According to PBEsol, Pd/graphene (single adatom) (remark: the same calculation in r2SCAN+rVV10 missed its lab check on metal adatoms) has an adsorption energy from the free atom (negative if bound) of -1.537 eV. At the r2SCAN+rVV10 level, a single Rh adatom on Ru(0001), with a full layer of H in fcc hollows (remark: this method missed its lab check on metal adatoms) shows an adsorption energy from the free atom (negative if bound) of -4.001 eV.